| compound | symmetry | method | result |
|---|---|---|---|
| Ca6N3I2Cl | No. 164 | r²SCAN | density-of-states mass of conduction electrons 1.5 m0; effective density of states in the conduction band at 300 K 4.5e+19 cm^-3; spacing of the two lowest CBs 0.07 eV; hole effective mass m_h* 3.7 m0; valence band DOS mass 4.3 m0; N_v at 300 K 2.3e+20 cm^-3 |
| KYSiS4 | P21 | r²SCAN | density-of-states mass of conduction electrons 2.4 m0; effective density of states in the conduction band at 300 K 9.6e+19 cm^-3; spacing of the two lowest CBs 0.35 eV; hole effective mass m_h* 2.0 m0; valence band DOS mass 3.6 m0; N_v at 300 K 1.7e+20 cm^-3 |
| Bi2NiTcO6 | P21/c | r2SCAN+U | density-of-states mass of conduction electrons 0.48 m0; effective density of states in the conduction band at 300 K 8.3e+18 cm^-3; splitting between the lowest CB and the next like-spin CB 0.13 eV; opposite-spin CB edge relative to the overall CB minimum 0.73 eV; hole effective mass m_h* 1.9 m0; valence band DOS mass 2.4 m0 |
| BaZr4(AsO4)6 | No. 148 | r²SCAN | density-of-states mass of conduction electrons 7.2 m0; effective density of states in the conduction band at 300 K 4.9e+20 cm^-3; spacing of the two lowest CBs 0.01 eV; hole effective mass m_h* 27 m0; valence band DOS mass 22 m0; N_v at 300 K 2.6e+21 cm^-3 |